1. TaPdCu4 (F-43m), neutral Pd monovacancy, 24-atom cell, from the pure elements: MS0 (remark: doubtful: it includes the strain energy of another functional's geometry) formation energy 3.44 eV
2. YCu2Ga2 (I4/mmm), neutral Cu vacancy, 25-atom cell, from the pure elements: PET-OMat-S (machine-learned potential) formation energy 0.59 eV
3. Y2Fe3Al (P6_3/mmc): HSE06 theoretical band gap 0.00 eV
4. H4CdCN2OCl2 (P-1): DD-RSH-CAM theoretical widest gap near the Fermi level 7.346 eV, theoretical gap between filled and empty levels 7.346 eV
5. ZrNi8 (I4/mmm): N12 magnetic moment 0.15 μB per atom
6. silver gallium telluride (R3m), neutral Te monovacancy (next to 1 Ag and 3 Ga), 28-atom cell, from the pure elements: PBEsol formation energy 2.37 eV
7. L1₂-ordered Pt3Ag, (311) slab, 5.9 Å film: SOGGA work function 5.10 eV
8. Cu2HgSiS2Se2 (Fmm2), Ge substitutional on Si, 1 in 4: PBEsol substitution energy 0.63 eV
9. InGa3P2Sb2 (P-4m2), neutral antisite P on the Sb sublattice, 32-atom cell: r2SCAN theoretical widest gap near the Fermi level 0.367 eV, theoretical gap between filled and empty levels 0.367 eV
10. MgZn3Se2Te2 (P3m1), Sb substitutional on Zn (next to 1 Se and 3 Te), 1 in 12: LDA (remark: doubtful) net spin moment of the cell 0.444 μB, largest spin moment on one atom 0.267 μB
11. YIr2O6 (P-31m): PBEsol (remark: not the ground state) formation energy -1.54 eV per atom
12. Y8O5N (C222): r2SCAN theoretical band gap 0.00 eV
13. Sr2GaAl7 (P-4m2), neutral antisite Al on the Ga sublattice, 40-atom cell, from the pure elements: r2SCAN formation energy 0.21 eV
14. Zn3Se2Te (P3m1), neutral O interstitial, 48-atom cell: DSH theoretical widest gap near the Fermi level 2.005 eV, theoretical gap between filled and empty levels 2.005 eV
15. TiMo (Pmmn), (010) slab, 7.9 Å film: HSE06 density of states within about 0.2 eV of the Fermi level 0.660 states/eV per atom
16. CdGeTeO6 (P312): PBEsol+D3(BJ) theoretical widest gap near the Fermi level 1.969 eV, theoretical gap between filled and empty levels 1.969 eV